At the r2SCAN (VASP) level, Y_Ga at the (110) APB in gallium(III) phosphide (GaP) (space group F-43m) (after sliding sideways from the ideal structure, charge 0) shows a net atomic charge of Y from Bader analysis, site nearest the fault plane of 1.7 e, a closest yttrium–phosphorus contact at the position nearest the plane of the fault of 2.606 Å, an off-site shift Δr(Y) at the site closest to the fault of 0.89 Å, a QTAIM charge of Y at a site remote from the fault of 1.8 e, a distance from Y to its nearest P neighbor in the bulk-like region far from the fault of 2.632 Å and an Y off-site displacement (far from the fault plane) of 0.02 Å.
According to transition-state theory on HSE06-D3(BJ)//r2SCAN+rVV10, butanal adsorbed on AlN(0001), with NH2 on three in four of the top Al atoms and NH3 on the rest (1.00 nm² cell, gas at 10 Pa) (remark: not checked against measurements; a lower, reacted state exists; the polar slab has an unscreened field) has a log10 of the equilibrium fractional coverage of the molecular (non-dissociated) precursor state at 250 °C, ignoring its reactions of -8.6.
According to DFT-r2SCAN, Co migration by the vacancy mechanism in VN (space group P-6m2) (on N's site, paired with a vacancy of N, rich limits set by the pure elements or spontaneous vacancies, ignoring other compounds) (remark: this method missed its lab check; an upper bound; a lower path may be missing; diffusion in real samples may be far faster) has an Ea for diffusion, equilibrium cv, V-rich of 3.56 eV and an Ea for diffusion, equilibrium cv, N-rich of 6.27 eV.
According to ωB97X-D3(BJ), gaseous triaz⁻ (singlet, anion of: the neutral radical of the 1,3-diisopropyltriazenido ligand) has a zero-point energy of 5.473 eV.
According to rev-vdW-DF2, CHCHCCCH adsorbed on Ni/Si-terminated NiSi(111) (remark: this method missed its lab check) has an E_f (vs. CH4(g), H2(g)) of 5.90 eV.
At the HSE06-D3(BJ)//r2SCAN+rVV10 level, the reaction CBr4(g) → CBr3* + Br* (dissociative adsorption; CBr3 goes to the In atom and Br to the P atom) at the two atoms of one dimer (bare In and bare P) on pristine mixed-dimer-terminated InP(001)-2×4 (2.77 nm² cell) (remark: not checked against measurements) shows a binding energy before reaction (negative if bound) of -0.83 eV, an energy of the product relative to the separated reactants of -1.54 eV and a ΔE_rxn from the separated reactants to the product, at the most favourable site found of -2.99 eV.
At the DFT-r2SCAN level, a Zn atom (bonded to 4 O and 1 H; to 4 O without the defect; 1.82 Å from the defect) at interstitial H (charge -1; as H on metal; nearest metals Zn at 1.7 Å, Zn at 1.8 Å, Ga at 3.0 Å, Ga at 3.0 Å and Zn at 3.2 Å) in amorphous InGaZnO4 (remark: not checked against measurements; a learned potential made the glass; usually not the lowest form at this charge; without the cell's charged background, about 0.2 eV higher per unit of positive charge; with the core hole its sign may differ) shows a Zn 1s BE shift (initial state only) vs. mean Zn BE of the defect-free film of 0.25 eV and a change in the atom's initial-state Zn 1s binding energy on introducing the defect of -0.12 eV.
At the DFT-r2SCAN level, Sr-doped polar orthorhombic HfO2 (Pca2₁) with Sr on 3.12% of cation sites and charge-compensating vacancies on 1.56% of O sites ((001) film at -3% biaxial strain, one quasi-random Hf31SrO63 cell, uniform polarization reversal through the tetragonal structure) (remark: not checked against measurements) shows a ferroelectric switching barrier of 82.9 meV per formula unit, a ΔE between final and initial polarization states, E_final − E_initial, with dopants kept on their original sites of 40.6 meV per formula unit and a ferroelectric polarization Ps along c, half of the total reversal 2P_s of 55.6 μC/cm2.
According to HSE06//r2SCAN+rVV10, a rearranged form of fluorinated β-Ga2O3(010), with terminal F and bridging F, after adsorbing 4.4 HF per nm² (1.37 nm² cell) (remark: a rebuilt layer, which a real surface needn't reach) has a change in the vacuum level from the unmodified surface, with potentials aligned deep in the slab of -1.33 eV.
At the DFT-PBEsol level, a rutile TiO2 supercell (8 formula units) with 1 Al substituting for Ti and 1 F for O (lowest arrangement found, (110) film at -2% biaxial strain, space group Cm, the ideal rutile cell's axes a ≤ b) (remark: the same calculation in r2SCAN+rVV10 missed its lab check; the cell is polar, so this may be a frozen ferroelectric's response; r2SCAN+rVV10 missed a lab check of how strain shifts anatase's soft mode; undoped rutile TiO2 comes out much too soft) shows a soft-mode frequency along the a axis of 69 1/cm, a frequency of the b-polarised soft phonon of 69 1/cm, a soft-mode frequency along the c axis of 171 1/cm, a soft-mode share of the a-axis lattice permittivity of 0.32, a fractional soft-mode contribution to ε_ion along b of 0.32 and a c-axis soft-mode contribution normalized to the c-axis ionic dielectric constant of 0.13.
At the r2SCAN+rVV10 level, the reaction Ni* + NbF5(g) → [1 Nb in Ni's place, with 3 F adsorbed]* + NiF2(g) at a top Ni atom (originally bonded to 5 O) on unpassivated NiO(100) surface (1.38 nm² cell) (remark: not checked against measurements) shows a ΔE_conv of 1.07 eV.
At the HISS + transition-state theory with a kT/h prefactor level, an O vacancy near the interface of amorphous Al2O3 on amorphous SiO2 (0.5 Å into the amorphous SiO2 from interface 1, total charge +1, reaction: H in the O vacancy → the vacancy + H on a nearby anion) (remark: one path at one site in one model; more than one step, with one saddle converged; the products have a lower arrangement; not checked against measurements) shows a log10(k_reverse [s⁻¹]) at 125 °C, incl. ZPE of 8.8 and a log10(k_reverse [s⁻¹]) at 400 °C, incl. ZPE of 10.7.
At the B2GP-PLYP-D3(BJ)//ωB97X-D3(BJ) level, the gas-phase ion-pair formation e⁻ + BiMe2 → BiMe⁺ + CH3⁻ + e⁻ (remark: not checked against measurements) shows a 0 K thermochemical threshold energy of 9.20 eV.
At the ωB97M-V//ωB97X-D3(BJ) level, gaseous SO2H2 (name: dihydridodioxosulfur) shows an O 2p contribution to the hole orbital after ionisation without geometry relaxation of 64 %, a H 1s contribution to the hole orbital after ionisation without geometry relaxation of 32 %, a fraction of the vertically ionized orbital outside the occupied free-atom shells of 4 % and an RMS radius of the vertically ionized orbital of 1.6 Å.
At the B2GP-PLYP-D3(BJ)//ωB97X-D3(BJ) level, the reaction W(CO)2(N2)(g) + e⁻ → W(CO)(N2)⁻(g) + CO(g) (remark: not checked against measurements) shows a 0 K thermochemical threshold energy of 1.33 eV.
At the a collision-limit estimate on r2SCAN-D4//PBE0-D3(BJ) level, the gas-phase reaction NbF5(OH2) → NbF5 + H2O (remark: not checked against measurements) shows a log10 of an upper bound on the high-pressure rate constant in s⁻¹ at 200 °C of 8.0, a log10 of an upper bound on the high-pressure rate constant in s⁻¹ at 300 °C of 9.4 and a log10 of an upper bound on the high-pressure rate constant in s⁻¹ at 400 °C of 10.4.